DFT results

Calculations on the (10-14) surface of BaCu2Ga (R-3m) with r2SCAN yield an E_surf of 0.8 J/m2. With HSE06, we obtain for Pb3BaTe4 (#65) a calculated VBM–CBM gap of 1.5 eV. Calculations on OsNa2O5 (#9) with r2SCAN yield a bulk modulus B_0 of 32 GPa. With r2SCAN, we obtain for Sn3Pd2 (#194) a total magnetic moment per atom of 0.0 μB/atom. With r2SCAN, we obtain for dilute-limit He incorporation in CsCl-type FeTi a ΔH_sol(He on Fe site) of 3.44 eV, a ΔH_sol(He on Fe site) at saturation of 3.44 eV, a volume change per He atom substituting for Fe of 0.4 Å^3 and a He_Fe–vacancy binding energy of 0.75 eV. Calculations on InBi3S6 (#11) with DD-RSH-CAM with spin-orbit coupling yield a calculated VBM–CBM gap of 1.5 eV. Calculations on Hf4C3N(01-18) surface (#166) with r2SCAN yield an O adsorption energy (r2SCAN) of -0.229 eV. With r2SCAN+U, we obtain for iron tungstate (FeWO4) (#2) a formation energy of -2.0 eV/atom. Experiment gives FeWO4 (P2/c) a formation enthalpy of -1155 kJ/mol (298 K). With the study of adsorption in BEEF-vdW (on RPBE's structures), we obtain for Ir4Tm5Si10(110) surface (#127) a BEEF-vdW ensemble uncertainty in the H adsorption energy of 0.14 eV, a standard deviation σ_BEEF of the binding energy of adsorbed CO of 0.17 eV and a BEEF-vdW ensemble uncertainty in the adsorption energy difference between H and CO of 0.17 eV. With HSE06, we obtain for CdGe2O5 (#2) a mean atomic volume of 11 Å³ per atom. Calculations on Ba2Si5N8 (#31) with r2SCAN+rVV10 yield a total magnetic moment per atom of 0.0 μB/atom. Calculations on FeSb2Se4 (#12) with r2SCAN+rVV10 yield a maximum atomic magnetic moment μ_max of 3.38 Bohr magnetons, a magnetisation μ_0M of 0.00 T and an energy of the lowest non-ferromagnetic order relative to the ferromagnetic state of -31 meV per magnetic atom. With r2SCAN, we obtain for Pd17Se15 (Pm-3m) a bulk modulus B_0 of 109 GPa. With r2SCAN, we obtain for Li2SbF5 (#8) an energy of the self-trapped hole level above the valence band maximum of 3.40 eV, an energy gain upon hole self-trapping of 1.47 eV and a hole hopping activation energy E_a of 0.526 eV. Calculations on silver selenate (Ag2SeO4) (#70) (gap: HSE06, wavelength: 589, thickness: 500) with r2SCAN with independent particles and HSE06's gap, at 589 nm yield a n at 589 nm (for ħω < direct E_g) of 1.99 and a refractive-index anisotropy Δn at 589 nm (when below the direct energy gap) of 0.025. With r2SCAN+rVV10, we obtain for CrBi7Sb24S48 (#1) a bulk modulus B_0 of 27 GPa. With r2SCAN, we obtain for Al3Y5C4 (#12) a calculated VBM–CBM gap of 0.0 eV. Calculations on the (01-12) surface plane of tristrontium tungstate (Sr3WO6) (#148) with r2SCAN yield an E_surf of 0.9 J/m2. With an estimate of Ce³⁺'s light (r2SCAN+U ΔSCF and a learned potential's force constants), we obtain for InY3O6 (#148) an estimated Stokes shift for trivalent cerium of 0.20 eV and an estimated FWHM of each of the two Ce³⁺ emission bands at 300 K of 197 meV. With derived from r2SCAN, and from the RPA on the lowest face (on RPBE's orbitals, with r2SCAN's relaxation), we obtain for TaNi3 (Pmmn) a Gb/γ_s with b the interatomic spacing and γ_s from the RPA of 7.9. Calculations on CrAg24Sb7O32 (#1) with r2SCAN (remark: the magnetic order is undecided) yield a maximum atomic magnetic moment μ_max of 1.01 Bohr magnetons, a magnetisation μ_0M of 0.01 T and an energy of the lowest non-ferromagnetic order relative to the ferromagnetic state of 0.0 meV per magnetic atom. With r2SCAN+rVV10, we obtain for Al2Ba3O6 (#139) a mean atomic volume of 15 Å³ per atom. Calculations on GdIBr2 (#12) with HSE06 yield a calculated E_g^dir of 4.36 eV. Calculations on SnIn2ZnN4 (#121) with r2SCAN yield a bulk modulus B_0 of 144 GPa. With r2SCAN+rVV10, we obtain for Sb(N3)3 (P-1) a calculated VBM–CBM gap of 2.6 eV. With PBEsol, we obtain for B32 InLi(311) surface an E_vac − E_F of 3.8 eV. Calculations on TaHf2N3 (#15) (NM calculation) with r2SCAN yield a mean atomic volume of 11 Å³ per atom. With r2SCAN, we obtain for AlLaBaO4 (#19) a calculated VBM–CBM gap of 5.0 eV. With r2SCAN, we obtain for MoZrGe (#62) a formation energy of -0.7 eV/atom. With r2SCAN+rVV10, we obtain for Y4InTe3 (Cmmm) a bulk modulus B_0 of 60 GPa. With RPBE, we obtain for the (110) surface of Heusler Ni2ZrIn (Fm-3m) a RPBE adsorption energy of H of -0.67 eV, an energy of adsorption of OH (GGA-RPBE) of -1.24 eV and a RPBE adsorption energy of H relative to that of OH of 0.57 eV. Calculations on ordered Mg0.8Cd0.2Se (#160) with r2SCAN+rVV10 yield a bulk modulus B_0 of 51 GPa.